First-principles data

| compound | space group | case | method | work function [eV] |
|---|---|---|---|---|
| Pt4Pd3 | Immm | (010) surface, 9.8 Å film | r2SCAN+SOC | 5.43 |